Task: estimate the r²SCAN+SOC result for AlTa$_2$W$_5$ intermetallic (#6).
Answer: density of states within about 0.2 eV of the Fermi energy 0.496 states/eV per atom

Task: estimate the rVV10 result for TiBrI$_2$ (#40) (uniaxial [010] strain of +2%) (remark: doubtful: the k-mesh, or the interpolation on it, may be too coarse).
Answer: magnetic moment 0.04 μ_B/atom

Q: What does r²SCAN-L give for VS$_2$H (#160) (uniaxial [1$\bar{1}$00] strain of +2%) (remark: doubtful)?
A: The m$_e$* is 1.12 m_0.

Q: What does r2SCAN give for NbWCN (#156)?
A: The cell parameter a is 3.056 Å, the lattice parameter c is 10.70 Å, the mass density is 11.62 g/cc, the mean NN distance is 2.172 Å, the smallest first-neighbour distance of carbon is 2.092 Å and the longest C bond length in the first coordination shell is 2.309 Å.